First-principles data

We ran r2SCAN with HSE06 band edges on Ru2B3/GaAs(110) (remark: this method failed its lab check) and found that its Schottky barrier Φn is 0.47 eV and its Schottky barrier Φp is 0.76 eV.
We ran r2SCAN with HSE06 band edges on Pt2Si/Si(001), with Sr segregated at the interface (remark: this method failed its lab check) and found that its Schottky barrier Φn is 0.45 eV and its Schottky barrier Φp is 0.67 eV.
We ran r2SCAN+rVV10 with HSE06 band edges on I4/mmm HfH2(101) on Pa-3 SrN2O6(100) (remark: this method failed a lab check: a barrier's change between two metals on one substrate) and found that its Schottky barrier Φn is 1.16 eV and its Schottky barrier Φp is 4.62 eV.
When Ta3Sn/Si(001) is calculated with r2SCAN with HSE06 band edges (remark: this method failed its lab check), the Schottky barrier Φn is 0.40 eV and the Schottky barrier Φp is 0.72 eV.
We ran r2SCAN+rVV10 with HSE06 band edges on the Ti2AlC(0001)/GeS(100) interface (remark: this method failed a lab check: a barrier's change between two metals on one substrate) and found that its Schottky barrier Φn is 0.35 eV and its Schottky barrier Φp is 1.34 eV.
When LaRu2 on InGaP2(110) is calculated with r2SCAN with HSE06 band edges (remark: this method failed its lab check), the Schottky barrier Φn is 0.70 eV and the Schottky barrier Φp is 1.03 eV.
When PtGe2/Ge(111) is calculated with r2SCAN with HSE06 band edges, the Schottky barrier Φn is 0.71 eV and the Schottky barrier Φp is -0.06 eV.
When Ge(001)/NiGe(010) heterointerface with C atoms occupying Ge sites (impurity sheet density 1.55×10¹⁴ cm⁻²) is calculated with r2SCAN (remark: the Fermi level reaches a band edge; an idealized interface; this method failed its lab check), the n-type Schottky barrier height is 0.35 eV and the valence-band Schottky barrier is 0.01 eV.
We ran r2SCAN+rVV10 with HSE06 band edges on the Zn(0001)/AlPO4(0001) interface (remark: this method failed a lab check: a barrier's change between two metals on one substrate) and found that its Schottky barrier Φn is 3.30 eV and its Schottky barrier Φp is 4.55 eV.
When YSi/Si(110), with P segregated at the interface is calculated with r2SCAN with HSE06 band edges (remark: this method failed its lab check), the Schottky barrier Φn is 0.46 eV and the Schottky barrier Φp is 0.66 eV.
We ran r2SCAN+rVV10 with HSE06 band edges on Fm-3m Pb(110) on Cmc21 Si2N2O(110) (remark: this method failed a lab check: a barrier's change between two metals on one substrate) and found that its Schottky barrier Φn is 4.22 eV and its Schottky barrier Φp is 2.43 eV.
We ran r2SCAN with HSE06 band edges on ScRh/Ge(001) (remark: this method failed its lab check) and found that its Schottky barrier Φn is 0.31 eV and its Schottky barrier Φp is 0.34 eV.
When Mo3S4 on AlN(000-1) is calculated with r2SCAN with HSE06 band edges (remark: this method failed its lab check), the Schottky barrier Φn is 2.37 eV and the Schottky barrier Φp is 3.23 eV.
When Ti3Pd5/F-terminated diamond(110) is calculated with r2SCAN with HSE06 band edges (remark: this method failed its lab check), the Schottky barrier Φn is 0.99 eV and the Schottky barrier Φp is 4.31 eV.
We ran r2SCAN with HSE06 band edges on HfMo2/InAlAs2(110) (remark: this method failed its lab check) and found that its Schottky barrier Φn is 0.55 eV and its Schottky barrier Φp is 0.81 eV.
When Y/AlGaN2(0001) is calculated with r2SCAN with HSE06 band edges (remark: this method failed its lab check), the Schottky barrier Φn is 1.02 eV and the Schottky barrier Φp is 3.16 eV.